- melt-quenched amorphous InGaZnO4 (quench rate 270 K/ps), Zn atom (bonded to 4 O; 2.61 Å from the defect) at interstitial H (charge +1; as a hydroxyl; nearest metals Zn at 2.6 Å, Zn at 2.6 Å, Zn at 2.7 Å, In at 2.9 Å and Ga at 3.1 Å): HSE06 on r2SCAN geometries (remark: such values missed their lab check; a learned potential made the glass) quadrupole coupling C_Q of ⁶⁷Zn 35.4 MHz